Calculated properties

SCAN gives Bi1 Fe2 O6 Ti1 (R3) (remark: not the ground state; doubtful: it includes the strain energy of another functional's geometry) a formation enthalpy of -1.96 eV per atom.